Task: estimate the DD-RSH-CAM result for gallium-site erbium in zinc blende gallium(III) phosphide.
Answer: shortest Er–P bond length, q = 0 2.57 Å and erbium displacement from the lattice site in the 0 charge state 0.21 Å